First-principles data

r2SCAN meta-GGA run on Mg2RuGa [P63/mmc], (10-10) surface, 3.7 Å film finished: average nearest-neighbor distance ⟨dNN⟩ = 2.474 Å, separation of the film's two opposite outermost atomic planes = 2.839 Å, minimum atomic pair distance r_min = 2.333 Å
r2SCAN meta-GGA run on TiNbVIr (110) surface [F-43m], 6.5 Å thick film finished: average nearest-neighbor distance ⟨dNN⟩ = 2.605 Å, separation of the film's two opposite outermost atomic planes = 4.611 Å, minimum atomic pair distance r_min = 2.564 Å
HSE06 hybrid DFT run on YMoN₃ (110) surface [P2₁/m], 6.0 Å thick film finished: average nearest-neighbor distance ⟨dNN⟩ = 1.917 Å, separation of the film's two opposite outermost atomic planes = 4.654 Å, minimum atomic pair distance r_min = 1.718 Å
r2SCAN meta-GGA run on half-Heusler HfPtPb (110) surface [F-43m], 9.1 Å thick film finished: average nearest-neighbor distance ⟨dNN⟩ = 2.717 Å, separation of the film's two opposite outermost atomic planes = 7.648 Å, minimum atomic pair distance r_min = 2.589 Å